DFT results

| Compound | Symmetry | Method | Result |
|---|---|---|---|
| NZP-type NaZr2(AsO4)3 | - | DFT-r2SCAN | density 3.66 g/cm³; energy above competing phases -33 meV/atom; cohesive energy 5.33 eV/atom |
| ScSb7(PO4)8 | Cm, monoclinic | rev-vdW-DF2 | density 4.26 g/cm³; energy above competing phases 20 meV/atom |
| Ag2GeTeS2 | Cc | r²SCAN+rVV10 | density 5.42 g/cm³; energy above competing phases 58 meV/atom; cohesive energy 3.36 eV/atom |
| Er3CuAl3Si2 | P-62m | DFT-r2SCAN | density 6.99 g/cm³; energy above competing phases -14 meV/atom; states at Fermi level 0.37 per eV per atom |
| MgZn2Se3 | Cc | DFT-r2SCAN | density 4.55 g/cm³; energy above competing phases 12 meV/atom; cohesive energy 3.08 eV/atom |
| CeNi2Si2 | I4/mmm | DFT-r2SCAN | density 6.78 g/cm³; energy above competing phases 15 meV/atom; cohesive energy 5.33 eV/atom; states at Fermi level 0.75 per eV per atom |
| LaNiAsO | P4/nmm | DFT-r2SCAN | density 6.87 g/cm³; energy above competing phases -70 meV/atom; cohesive energy 5.62 eV/atom; states at Fermi level 0.38 per eV per atom |
| Nb2Mo2AlC3 | P63/mmc | DFT (LDA) | density 7.60 g/cm³; energy above competing phases 18 meV/atom; states at Fermi level 0.49 per eV per atom |
| Sn8Ge15RuO48 | P1, triclinic | DFT-r2SCAN | density 5.01 g/cm³; energy above competing phases 111 meV/atom; cohesive energy 4.85 eV/atom |
| Mg2Pd2Ga | Immm, orthorhombic | DFT-r2SCAN | density 6.35 g/cm³; energy above competing phases 29 meV/atom; cohesive energy 3.51 eV/atom; states at Fermi level 0.35 per eV per atom |
| Rb24La7ReSb16O48 | Cm, monoclinic | DFT-r2SCAN | density 4.84 g/cm³; energy above competing phases 40 meV/atom; cohesive energy 4.44 eV/atom |
| Ca2Bi2Se5 | Pnma, orthorhombic | r²SCAN+rVV10 | density 6.04 g/cm³; energy above competing phases 74 meV/atom; cohesive energy 3.77 eV/atom |